Within PBEsol, a (11-20) film of Cs4KH5 (about 9 Å thick (on the ordered crystal's own axes)) is found to have a theoretical E_g (direct) of 2.193 eV.

A (111) slab of L12 VCo3 (8.0 Å thick film) was studied in PBEsol+DMFT, where its largest screened d-shell local moment in the paramagnetic phase equals 0.413 Bohr magnetons, its highest instantaneous on-site magnetic moment of the d electrons equals 1.929 Bohr magnetons and its mass enhancement factor equals 1.590.

Within r2SCAN+SOC, tetragonal CaIr4Si2 (space group P4_2/mnm, no. 136) is found to have a DOS within ~0.4 eV of E_F of 0.585 states/eV per atom.

Within PBEsol, monoclinic KAgInCl6 (space group C2, no. 5) is found to have a frequency of the lowest Γ-point optical mode (negative values denote imaginary frequencies) of 41.49 1/cm.